DFT results

compound & space group & theory & remark & result \\
\hline
Mg4SeTe3 & P-4m2 & PBEsol+D3 & - & calculated smallest direct gap 2.085 eV \\
ZrIr2Cu & P4/mmm, No. 123 & HSE & without LO-TO splitting & top optical phonon 219 cm⁻¹ \\